First-principles data

At the HSE06 level, SnInZnBa (R3m) (remark: doubtful: it includes the strain energy of another functional's geometry) shows a formation enthalpy of -0.35 eV per atom.
According to r2SCAN, TaLiO₃ (Cmmm) has a formation enthalpy of -2.74 eV per atom. As measured, TaLiO3 (hexagonal, R3c) has a formation enthalpy of -1419.2 kJ/mol (298 K).
According to PET-MAD-S 1.6 (machine-learned potential), AlGa₂InN₂P₂ (Pm) has a formation enthalpy of -0.39 eV per atom.
At the PBEsol level, Al₃GaN₃P (Amm2) shows a formation enthalpy of -0.82 eV per atom.
According to PBEsol, TiSiC₂ (P6₃mc) has a formation enthalpy of -0.11 eV per atom.
According to RPA@r²SCAN, NiNbHfSi₃ (Amm2) has a formation enthalpy of -0.41 eV per atom.
According to PBEsol, ZnSn₂PbS₄ (Cm) has a formation enthalpy of -0.53 eV per atom.
According to vdW-DF, ScSbO₄ (P2/c) (remark: doubtful: it includes the strain energy of another functional's geometry) has a formation enthalpy of -2.27 eV per atom.
At the r2SCAN level, SnAu (Fm-3m) shows a formation enthalpy of -0.08 eV per atom. As measured, SnAu (NiAs type, P63/mmc) has a formation enthalpy of -30.1 kJ/mol (298 K).
According to r2SCAN, Al₂NbW₅ (P-4m2) has a formation enthalpy of -0.13 eV per atom.
At the optB88-vdW level, Rh₂Ta (Cmmm) shows a formation enthalpy of -0.59 eV per atom.
According to LDA, LaSF (P-6m2) has a formation enthalpy of -3.26 eV per atom.
At the WC level, RuFeBaO₆ (P312) (remark: doubtful: it includes the strain energy of another functional's geometry) shows a formation enthalpy of -1.55 eV per atom.
At the r2SCAN level, YP₂ (P6/mmm) shows a formation enthalpy of -0.81 eV per atom.
At the SG4 level, AlPtPd₂ (P4/mmm) shows a formation enthalpy of -0.56 eV per atom.
According to PBEsol, Cu₄SiP (R-3m) has a formation enthalpy of -0.04 eV per atom.